First-principles data

Compound; Theory; Remark; Adatom energy at the step bottom relative to the terrace [eV]
single Cu adatom at an Ag-substituted A-type step of Cu(111), with every second edge atom replaced by Ag; r2SCAN+rVV10; the added element's arrangement is assumed; -0.580
one adsorbed Ir atom at a B-type step (triangular microfacet) of Ir(111) with an alternating Ir–Ti step edge; PBEsol; "the adatom is metastable, as it's lower once it enters or rearranges the surface; the added element's arrangement is assumed"; -1.187